We ran r²SCAN+rVV10 on C14H16O4Se (C2/c) and found that its average volume per atom is 8.6 Å^3/atom.

When Bi2CuPtO6 (P21/c) is calculated with r2SCAN, the magnetic moment per atom is 0.00 Bohr magnetons per atom.

We ran r2SCAN on La3Mg4Si4 (Immm) and found that its 5d-projected electron count per La site in the occupied bands is 2.4, its centre of gravity of the occupied La 5d states with respect to the Fermi energy is -1.84 eV, its 4f-projected electron count per La site in the occupied bands is 0.1, its centre of gravity of the occupied La 4f states with respect to the Fermi energy is -1.57 eV, its 3p-projected electron count per Si site in the occupied bands is 3.6 and its centre of gravity of the occupied Si 3p states with respect to the Fermi energy is -2.45 eV.

We ran r²SCAN+rVV10 shifted to the HSE06 gap on HgPdCl6 (P-31c) and found that its RI at 589 nm (polarization ⊥ c) is 2.54 and its refractive index nc at 589 nm is 2.56.

We ran r²SCAN+rVV10 on Ba3InBi (C2/m) and found that its mean net atomic charge of Ba from Bader analysis is 1.09 e, its mean net atomic charge of In from Bader analysis is -1.54 e and its mean net atomic charge of Bi from Bader analysis is -1.73 e.

We ran r²SCAN+rVV10 on BaBr4 (P-1) and found that its electron mass 9° off the [1−1−1] direction is 0.95 m0, its conduction-band effective mass at 21° from the c axis is 13 m0 and its electron mass 21° off the [110] direction is 23 m0.

When Ti2Ir2Sn (P4/mbm) is calculated with r2SCAN, the mean net atomic charge of Ti from Bader analysis is 1.54 e, the mean net atomic charge of Ir from Bader analysis is -1.58 e and the mean net atomic charge of Sn from Bader analysis is 0.08 e.

We ran r²SCAN+rVV10 on CaYAgTe3 (P21/m) and found that its m*h,b is 0.19 m0, its mh* (⊥ bc plane) is 1.2 m0 and its hole effective mass along c is 2.8 m0.

When CsMgMoF6 (Imma) is calculated with r²SCAN+U shifted to the HSE06 gap, the direct absorption onset at α = 1 μm⁻¹ is 4.88 eV, the calculated absorption edge offset above Eg is 0.95 eV, the direct absorption onset at α = 10 μm⁻¹ is 7.92 eV, the direct-transition absorption coefficient α(589 nm) is 0.00 per μm and the ideal solar cell efficiency for a 0.5 μm thick absorber with direct absorption only is 0.0 %.

We ran r2SCAN on Cu2P3O9 (Cmcm) and found that its magnetic moment at the Cu site is 0.41 μ_B.

When Dy2FeGa8 (P4/mmm) is calculated with r2SCAN (remark: 4f moments left out), the logarithmic volume derivative of the magnetic moment is 1.65 and the bulk modulus is 80.5 GPa.

We ran r2SCAN on Sc6CoGa2 (P-62m) and found that its formation enthalpy is -0.41 eV per atom.